DFT results

According to r²SCAN, O-site N in amorphous In-Zn mixed oxide ([In]:[Zn] = 5:1) (O site originally coordinated by three In atoms at 2.04, 2.07 and 2.11 Å) (remark: a learned potential made the glass; not checked against measurements, and a related check on crystals missed; a single hole may be bound too weakly; one site in one model) has a transition level below conduction band (+1/0) of -0.07 eV, a transition level below conduction band (0/-1) of -0.34 eV, a transition level above valence band (+1/0) of 0.87 eV and a transition level above valence band (0/-1) of 1.14 eV.
According to DD-PBE0, O-site N in amorphous In-Ga mixed oxide ([In]:[Ga] = 1:2) (on the site of a host O formerly bound to Ga (1.88 Å), Ga (1.94 Å), Ga (2.03 Å) and Ga (2.07 Å)) (remark: a learned potential made the glass; not checked against measurements, and a related check on crystals missed; one site in one model) has a transition level below conduction band (+1/-1) of 1.48 eV and a transition level above valence band (+1/-1) of 2.60 eV.